First-principles data

Compound	Symmetry	Case	Theory	Remark	Principal ¹¹⁵In hyperfine coupling constant of smallest magnitude [MHz]	Principal ¹¹⁵In hyperfine coupling constant of intermediate magnitude [MHz]	Principal ¹¹⁵In hyperfine coupling constant of largest magnitude [MHz]
InGaZnO4	P2/m	Mn on Ga's site, Ga and Zn ordered in rows, charge -1, spin 5/2, about Cs symmetry, nucleus: In with 6 O at 2.17 to 2.23 Å, 3.66 Å from the atom with the most spin	hybrid DFT (HSE06)	the isotropic part lacks core polarization	7.56	7.80	8.98
bixbyite In₂O₃	Ia3̄, #206	Bi_In, charge +1, spin 1/2, on the In site with 6 O at a mean 2.19 Å, about C2 symmetry, nucleus: In with 6 O at 2.11 to 2.26 Å, 3.44 Å from the atom with the most spin, mean of 2 alike	hybrid DFT (HSE06)	the isotropic part lacks core polarization	-14.4	-14.9	-15.8
monoclinic HfO₂	-	In_Hf–Ta_Hf pair, charge -1, spin 1/2, about C1 symmetry, nucleus: In with 7 O at 2.11 to 2.41 Å, part of the defect, 3.27 Å from the atom with the most spin	hybrid DFT (HSE06)	the isotropic part lacks core polarization	187	188	191
zinc-blende InP	F-43m	In on P's site, charge +3, spin 1/2, about Cs symmetry, nucleus: In with 4 P at 2.54 to 2.57 Å, 6.52 Å from the atom with the most spin, mean of 2 alike	hybrid DFT (HSE06)	this charge is never the stable one; the isotropic part lacks core polarization	10.8	11.5	24.0